At the DFT-PBEsol level, rhombohedral ordered Cd0.5Hg0.5Se0.5Te0.5 (space group R3m) (remark: without LO-TO splitting) shows a highest zone-center phonon frequency of 175 cm-1.